Calculated properties

| crystal | symmetry | system | method | result |
|---|---|---|---|---|
| In2W3O12 | Pbcn | (100) surface, 13.5 Å film | r2SCAN meta-GGA | E_vac − E_VBM 8.48 eV |
| tetragonal SrMgPdSi₂ | I4̄m2 | neutral Pd vacancy (V_Pd), 25-atom host supercell | WC | density of states within about 0.4 eV of the Fermi energy 0.329 states/eV per atom |
| Sc2Au3In | P-3m1 | neutral Sc vacancy (next to 8 Au and 6 In), 36-atom cell, from the pure elements | r2SCAN meta-GGA | defect formation enthalpy ΔHf 2.58 eV |
| orthorhombic Ta₂NbWRu₂ (100) surface | Cmmm | 4.4 Å thick film | r2SCAN meta-GGA | density of states within about 0.2 eV of the Fermi energy 0.842 states/eV per atom |
| RhPtGa4 | P4/mmm | Pb substituting for Ga, 1 in 16 | r2SCAN meta-GGA | density of states within about 0.4 eV of the Fermi energy 0.431 states/eV per atom |
| hexagonal Zr₂Ta₃Ir (101̄0) surface | P6₃/mmc | 14.3 Å thick film | r2SCAN+SOC | density of states within about 0.2 eV of the Fermi energy 0.951 states/eV per atom |
| BaOsF6 | R-3 | (11-20) surface, 3.7 Å film | DFT (PBEsol) | surface formation energy 0.21 J/m^2 |
| V6IrGa | Pm-3 | - | r2SCAN meta-GGA | cell parameter a 4.751 Å |